With RPBE//rev-vdW-DF2, we obtain for the reaction B2* → 2 B* on Al/Co-terminated CoAl(110) (remark: not checked against measurements; the surface itself rearranges) an energy change of the surface reaction, each species adsorbed on its own of -1.09 eV.
With r2SCAN+rVV10, we obtain for the reaction [C2H3O2]* + MoCl5 → Cl* + [C2H3O2]MoCl4* at a full inhibitor layer of acetic acid (bound by AcOH → C2H3O2* + ½ H2; 6.7 per nm²), less one molecule per cell, on clean Cu(111) (1.48 nm² periodic slab model) (remark: not checked against measurements) a reaction energy with the products still adsorbed, referenced to the separated reactants of -2.20 eV.
With rev-vdW-DF2, we obtain for surface decomposition of AlI3* to AlI2* + I* on the Al termination of Al3Ti(110) (remark: this method puts whole depositions too far uphill) an energy change of the surface reaction, each species adsorbed on its own of -0.03 eV.
With optB88-vdW//rev-vdW-DF2, we obtain for CH3N(C)CH2CH2NCH(a) → CH3N(C)CH2CH2N(a) + CH(a), NiAl(110), Al/Ni termination (remark: not checked against measurements) an energy change of the surface reaction, each species adsorbed on its own of -0.37 eV.
With RPBE//rev-vdW-DF2, we obtain for the reaction IrH* + H* → Ir* + H2* on Al/Ir-terminated IrAl(110) (remark: this method puts whole depositions too far uphill) an energy change of the surface reaction, each species adsorbed on its own of 0.93 eV.
With RPBE//rev-vdW-DF2, we obtain for the dissociation of adsorbed CH3NCCH into adsorbed CH2NCCH and H on Ru(10-11) (remark: not checked against measurements) an energy change of the surface reaction, each species adsorbed on its own of 0.15 eV.
Calculations on the reaction [O]* + Mo(CO)6 → [O]Mo(CO)5* + CO at a full inhibitor layer of butanoic acid (bound by nPrCOOH → C4H7O* + O* + ½ H2; 3.9 per nm²) on bare Mo(110) (1.54 nm² cell) with rev-vdW-DF2//r2SCAN+rVV10 (remark: not checked against measurements; the separated products may be too high) yield a reaction energy from the separated reactants to the separated products of 1.06 eV.
With r2SCAN+rVV10//rev-vdW-DF2, we obtain for the reaction HCl* → Cl* + H* on Ni/Si-terminated NiSi(111) precovered with 2.6 Si per nm² (periodic surface cell of 1.16 square nanometres) (remark: not checked against measurements) an energy change of the surface reaction, each species adsorbed on its own of -1.53 eV.
With rev-vdW-DF2//r2SCAN+rVV10, we obtain for the reaction H* + H* → H2(g) (recombinative desorption) at neighbouring atoms of two dimers in one row (Si-H and Si-H) on H-covered Si(001)-2×1 (2.36 nm² cell) (remark: not checked against measurements) a ΔE to the non-interacting products (reaction energy) of 2.24 eV, a ΔE(ads. products), pre-desorption reaction energy of 2.16 eV and an E_des (product) of 0.08 eV.
Calculations on the reaction Ru(PF3)3* → Ru(PF3)2* + PF3* on Ru/Si-terminated CsCl-type RuSi(110) with optB88-vdW//rev-vdW-DF2 (remark: this method puts whole depositions too far uphill) yield an energy change of the surface reaction, each species adsorbed on its own of 0.09 eV.
With r2SCAN+rVV10//rev-vdW-DF2, we obtain for the reaction SiHCl* → SiH* + Cl* on Si-terminated TiSi(210) (axes b < c < a) (remark: not checked against measurements) an energy change of the surface reaction, each species adsorbed on its own of 0.05 eV.
Calculations on the reaction O-H* + (O)2Zr(NMe2)2* → (O)3Zr(NMe2)* + HNMe2 (later ligand exchange; following O-H* + Zr(NMe2)4 → O-Zr(NMe2)3* + HNMe2 and then O-H* + O-Zr(NMe2)3* → (O)2Zr(NMe2)2* + HNMe2; the grafted Zr is bonded to four O of the surface) on hydroxylated monoclinic ZrO2(-111), with 4.5 bridging OH per nm² (1.33 nm² cell) with r2SCAN+rVV10 (remark: not checked against measurements; may be largely strain; the initial surface has a lower form) yield a ΔE to the non-interacting products (reaction energy) of 1.50 eV and a ΔE(ads. products), pre-desorption reaction energy of -0.14 eV.
Calculations on the reaction [C4H10O3P]* + Mo(CO)6 → [C4H10O3P]Mo(CO)5* + CO at a full inhibitor layer of butylphosphonic acid (bound by BuPO3H2 + OH* → PC4H10O3* + H2O; 5.4 per nm²) on non-crystalline Al2O3 with 7.2 surface OH groups per square nanometer (1.11 nm² periodic slab model) with r2SCAN+rVV10 (remark: not checked against measurements; one patch of a glass that a learned potential made; the reference layer relaxed to a lower form; the slab has a lower form) yield a reaction energy from the separated reactants to the separated products of 1.42 eV.
Calculations on the reaction [CHO2]* + HfCl4 → Cl* + [CHO2]HfCl3 at a full inhibitor layer of HCOOH (bound by HCOOH + OH* → CHO2* + H2O; 4.1 per nm²), less one molecule per cell, on amorphous SiO2 with 4.1 OH per nm² (1.45 nm² cell) with ωB97M-V//r2SCAN+rVV10 (remark: not checked against measurements; one patch of a glass that a learned potential made; the slab has a lower form) yield a reaction energy with the products still adsorbed, referenced to the separated reactants of -1.10 eV and a reaction energy from the separated reactants to the separated products of 0.14 eV.
Calculations on the reaction cyclo[CCHCHCHCH]* → cyclo[CCCHCHCH]* + H* on Al-terminated θ-CuAl2(001) with optB88-vdW//rev-vdW-DF2 (remark: not checked against measurements; the surface itself rearranges) yield an energy change of the surface reaction, each species adsorbed on its own of 0.19 eV.
Calculations on cyclo[CH2CH2CH2CH2CH2CH2]* -> cyclo[CH2CH2CH2CH2CH2CH]* + H* on Si-terminated Mo5Si3(110) with r2SCAN+rVV10//rev-vdW-DF2 (remark: not checked against measurements) yield an energy change of the surface reaction, each species adsorbed on its own of -0.24 eV.
Calculations on the reaction C3H9OSi* + H2O → C3H10OSi + OH* at a full inhibitor layer of (dimethylamino)trimethylsilane (bound by SiMe3(NMe2) + H* → SiC3H9* + C2H7N; 2.7 per nm²) on amorphous MoO3 with 4.1 OH/nm² (model of the native oxide on Mo) (1.46 nm² periodic slab model) with HSE06-D3(BJ)//r2SCAN+rVV10 (remark: r2SCAN+rVV10 missed its lab check on layers' densities and losses; one patch of a glass that a learned potential made) yield a reaction energy with the products still adsorbed, referenced to the separated reactants of -0.35 eV, a reaction energy from the separated reactants to the separated products of 0.49 eV and a byproduct desorption energy, E_des of 0.84 eV.
With rev-vdW-DF2//r2SCAN+rVV10, we obtain for the reaction [C2H5O]* + HfI4 → I* + [C2H5O]HfI3 at a full inhibitor layer of ethanol (bound by EtOH → C2H5O* + ½ H2; 6.7 per nm²) on clean W(110) (1.48 nm² periodic slab model) (remark: not checked against measurements) a reaction energy with the products still adsorbed, referenced to the separated reactants of -0.62 eV.
Calculations on the reaction Si-H + HF → Si-F + H2 of one molecule with one Si-H bond in amorphous SiCN:H dielectric whose H atomic fraction is 21% (represented by Si46N32C26H28) (at one 1.49 Å bond picked as typical, with the attacked Si bonded to H at 1.49, N at 1.80, C at 1.88 and C at 1.96 Å, and the leaving H to 1 Si) with PBE0-D3(BJ) on r2SCAN+rVV10 geometries (remark: the same calculation in r2SCAN+rVV10 missed its lab check on reaction energies; the glass is a bond-switching model; this glass's gap and easiest reactions may be those of defects) yield an E(reacted glass) + E(gas-phase by-product) − E(pristine glass) − E(gas-phase reactant) of -1.32 eV.
With optB88-vdW//rev-vdW-DF2, we obtain for the dissociation of adsorbed HCOOH into adsorbed HCOO and H on Co(0001) (remark: not checked against measurements) an energy change of the surface reaction, each species adsorbed on its own of -0.87 eV.
With r2SCAN+rVV10, we obtain for the reaction Mo(MeCp)(CO)2(NO) → Mo(MeCp)(CO)(NO)* + CO (Mo(MeCp)(CO)2(NO) = dicarbonyl(methylcyclopentadienyl)(nitrosyl)molybdenum) at a full inhibitor layer of acetylacetone (enol) (bound by Hacac + NH2* → C5H7O2* + NH3; 3.4 per nm²), less one molecule per cell, on NH2/NH-terminated amorphous Si3N4 (4.3 NH2/nm², 4.3 NH/nm²) (1.16 nm² periodic slab model) (remark: not checked against measurements; its edge-sharing tetrahedra may be unusually reactive; one patch of a glass that a learned potential made; the slab has a lower form) a reaction energy with the products still adsorbed, referenced to the separated reactants of 1.16 eV and a reaction energy from the separated reactants to the separated products of 1.41 eV.
Calculations on the reaction SiH2F2* → SiHF2* + H* on Mo/Si-terminated tetragonal MoSi2(110) with optB88-vdW//rev-vdW-DF2 (remark: not checked against measurements) yield an energy change of the surface reaction, each species adsorbed on its own of -0.01 eV.
With r2SCAN+rVV10//rev-vdW-DF2, we obtain for the reaction SiClF3* → SiF3* + Cl* on Si-terminated PtSi(011) (axes b < a < c) (remark: not checked against measurements) an energy change of the surface reaction, each species adsorbed on its own of -1.51 eV.
Calculations on the reaction (Cp)* → cyclo[CCHCHCHCH]* + H* on Co/Si-terminated CoSi(100) with RPBE//rev-vdW-DF2 (remark: not checked against measurements) yield an energy change of the surface reaction, each species adsorbed on its own of 0.44 eV.